gas-phase dissociative electron attachment e⁻ + ZrCp2 → ZrCp⁻ + Cp; B2GP-PLYP-D3(BJ)//ωB97X-D3(BJ) (remark: not checked against measurements); 0 K thermochemical threshold energy 4.43 eV
appearance of Pb⁺ from gas-phase PbH under electron impact (co-products: H + 2 e⁻); r²SCAN-D4//ωB97X-D3(BJ) (remark: not checked against measurements); 0 K thermochemical threshold energy 9.05 eV